Computed values

TiHfGeSi3, thin (100)-oriented layer, about 9 Å thick (on the ordered crystal's own axes), with Pd for the outermost Ge | DFT-LDA | computed band gap E_g: 0.00 eV
vacancy-ordered double perovskite WRb2Cl6 (Fm-3m), neutral W self-interstitial, 36-atom cell | r²SCAN+SOC (remark: doubtful: the average over energy may be far from the value at the Fermi level itself, and can even change the other way) | density of electronic states g(E) within roughly 0.4 eV on either side of the Fermi level: 0.600 states/eV per atom